First-principles data

Formula	Space group	Method	Modulus of elasticity in shear [GPa]	Elastic modulus [GPa]
AgGe3Te4	Pm	r²SCAN+rVV10	18	47
alpha-O5V2	Pmmn	r²SCAN+U	35	88
S16SrZn15	Pm	GGA-PBEsol	29	77
O12Pt3Ta2Ti2	Pn-3	r²SCAN	86	230
FeMo6O36Y17	P1	r²SCAN+U	60	160
Mn3Pt4Ga	I4/mmm	r²SCAN	81	211
Ag5F13Hf2	P1	r²SCAN+rVV10	14	38
Cd3HgLi8S8	Cmm2	r²SCAN+rVV10	23	60
Li4NiO12Sn4	Pc	r²SCAN	63	158
AlCrFeO4	P4122	r²SCAN+U	80	211
Hf18Si17Ti19	R3m	r²SCAN	88	220
Ca2Cu2Ga	Immm	r²SCAN	29	73